DFT results

Calculations on ScCu<sub>2</sub>InS<sub>4</sub> (space group I-4, No. 82) (+1.5% (100) biaxial strain) with PBEsol yield an energy relative to the unstrained cell of 1.515 meV/atom and a mean in-plane stress, positive in tension of 0.842 GPa.
Calculations on CrTi<sub>2</sub>VC<sub>4</sub> (space group C2/m, No. 12) (+1.6% (100) biaxial strain) with GFN1-xTB (tight binding) yield an energy relative to the unstrained cell of 6.789 meV/atom and a mean in-plane stress, positive in tension of 6.187 GPa.
Calculations on cubic perovskite barium titanate (uniaxial [110] strain of -2.4%, laterally clamped) with PBE yield an energy relative to the unstrained cell of 8.002 meV/atom and a uniaxial stress, positive in tension of -8.166 GPa.
With PET-OMat-S (machine-learned potential), we obtain for TiSi<sub>5</sub>C<sub>6</sub> (space group P3m1, No. 156) (uniaxially strained by -0.5% along [11-20]) an energy relative to the unstrained cell of 0.334 meV/atom and a uniaxial stress, positive in tension of -1.969 GPa.
With SevenNet-l3i5 (machine-learned potential), we obtain for Sb2B3N5 (space group R3m) (+2% uniaxial strain along [0001], other dimensions held) an energy relative to the unstrained cell of 5.999 meV/atom and a uniaxial stress, positive in tension of 9.437 GPa.
Calculations on 3C-silicon carbide (space group F-43m, No. 216) (-2% (001) biaxial strain) with PBE yield an energy relative to the unstrained cell of 11.78 meV/atom and a mean in-plane stress, positive in tension of -9.311 GPa.
Calculations on GeSi<sub>4</sub>C<sub>7</sub> (space group P-6, No. 174) (+0.75% [11-20]/[1-100] shear strain) with PET-MAD-S 1.6+D3(BJ) (machine-learned potential) yield an energy relative to the unstrained cell of 0.457 meV/atom and a shear stress of 1.389 GPa.
Calculations on Ba<sub>2</sub>AgSb (space group Fm-3m, No. 225) (+0.5% (110) biaxial strain) with PBE yield an energy relative to the unstrained cell of 0.275 meV/atom and a mean in-plane stress, positive in tension of 0.278 GPa.